First-principles data

F2 on aminated monoclinic-phase HfO2(001), 3.8 μ₂-NH2 and 3.8 μ₂-OH per nm², coverage 0.95 per nm², intact by rev-vdW-DF2//r2SCAN+rVV10 (remark: not checked against measurements; the surface is metastable, as it has a lower form; at best metastable, as a reacted form is lower in r2SCAN+rVV10) => adsorption energy (negative if bound) -0.48 eV